vdW-DF3-opt2 gives YMo6Se8 (R-3) a density of states N(E) averaged over approximately EF ± 0.4 eV of 0.329 states/eV per atom.